Computed values

## amorphous As2Se3, reaction As-Se + HF → As-F + H-Se of one molecule with one As-Se bond, at one 2.41 Å bond picked for a low transition state, with the attacked As bonded to 3 Se, and the leaving Se to 2 As at an angle of 89° to the bond, with the molecule beside it, before it reacts
r2SCAN+rVV10 results
remark: a learned potential made the glass
Bader charge on As at the site of attack: 0.56 e
Bader charge of the leaving selenium: -0.32 e
Bader charge q of the F from the incoming molecule: -0.80 e
partial charge (Bader) on the transferred H: 0.70 e